## permingeatite (Cu3SbSe4), +2% uniaxial strain along [001], other dimensions held
DFT (PBEsol) results
electronic DOS in a window of about ±0.2 eV centered on the Fermi energy: 0.352 states/eV per atom
energy relative to the unstrained structure: 1.665 meV atom⁻¹
uniaxial tensile stress (negative in compression): 1.695 GPa